Computed values

a test of r2SCAN+U's magnetic order (no splitting calculated) gives NiFeReO₆ (P4₂nm) an average altermagnetic spin splitting (HSE06) of 0.000 eV. a test of r2SCAN+rVV10's magnetic order (no splitting calculated) predicts that KMnAs (P4/nmm) has an average altermagnetic spin splitting (HSE06) of 0.000 eV. a study of an altermagnet's splitting in HSE06 (with r2SCAN's k-mesh correction) predicts that CuHgO2 (I41/a) has an average altermagnetic spin splitting (HSE06) of 0.090 eV. a test of r2SCAN+U's magnetic order (no splitting calculated) gives Sr₄Fe₄O₁₁ (Cmmm) an average altermagnetic spin splitting (HSE06) of 0.000 eV. a test of r2SCAN's magnetic order (no splitting calculated) gives CuCoSCl (I2₁2₁2₁) an average altermagnetic spin splitting (HSE06) of 0.000 eV. a test of r2SCAN+U+rVV10's magnetic order (no splitting calculated) gives CsCrBr3 (C2/c) an average altermagnetic spin splitting (HSE06) of 0.000 eV. a study of an altermagnet's splitting in HSE06 (with r2SCAN's k-mesh correction) predicts that FeSbO₃ (Ima2) (remark: from a coarse k-mesh) has an average altermagnetic spin splitting (HSE06) of 0.057 eV. a test of r2SCAN's magnetic order (no splitting calculated) predicts that LiLa2RuO6 (P21/c) has an average altermagnetic spin splitting (HSE06) of 0.000 eV. a study of an altermagnet's splitting in HSE06 (with r2SCAN's k-mesh correction) gives Mn₂FeCl₆ (Pnnm) (remark: from a coarse k-mesh) an average altermagnetic spin splitting (HSE06) of 0.096 eV. HSE06 gives Ni2FeOF5 (Pmn21) (remark: from a coarse k-mesh) an average altermagnetic spin splitting (HSE06) of 0.000 eV. a test of r2SCAN+rVV10's magnetic order (no splitting calculated) gives Cu₂(CO₃)Br₂ (P2/c) an average altermagnetic spin splitting (HSE06) of 0.000 eV. a test of r2SCAN+U's magnetic order (no splitting calculated) predicts that tavorite-type basic ferric sulfate has an average altermagnetic spin splitting (HSE06) of 0.000 eV. a test of r2SCAN+U+rVV10's magnetic order (no splitting calculated) predicts that MnAlBr₅ (C2/c) has an average altermagnetic spin splitting (HSE06) of 0.000 eV. a test of r2SCAN+U's magnetic order (no splitting calculated) predicts that Ca₂MnSbO₆ (P2₁/m) has an average altermagnetic spin splitting (HSE06) of 0.000 eV. a test of r2SCAN+U's magnetic order (no splitting calculated) predicts that Na₃MoF₆ (P2₁/c) has an average altermagnetic spin splitting (HSE06) of 0.000 eV. a test of r2SCAN+U's magnetic order (no splitting calculated) gives K₂Mn(SO₄)₂·2H₂O (P-1) an average altermagnetic spin splitting (HSE06) of 0.000 eV.